Calculated properties

When a neutral N interstitial in Ca5Y3S8 [R-3m] (32-atom cell, from the pure elements) is calculated with DFT-PBEsol (remark: doubtful), the ΔE_f is 1.1 eV. We ran DFT-r2SCAN on Te substituting for Ta in ferroelectric LiTaO3 [R3c] (25% Te) and found that its total spin magnetic moment of the cell is 1 μB and its maximum atom-resolved spin moment is 0.165 μB. When a Fe atom occupying a Pt lattice site (Fe_Pt) in L12 PtNi3 (site fraction 1/8) is calculated with AM05, the density of electronic states g(E) within roughly 0.4 eV on either side of the Fermi level is 1.480 states/eV per atom, the near-E_F spin polarization is -51.74 %, the total spin magnetic moment of the cell is 21.47 μB and the maximum atom-resolved spin moment is 2.886 μB. When orthorhombic Bi2SeO6(110) [Ccce] (10.7-Å-thick slab) is calculated with DFT-r2SCAN, the E_surf is 0.2 J m⁻².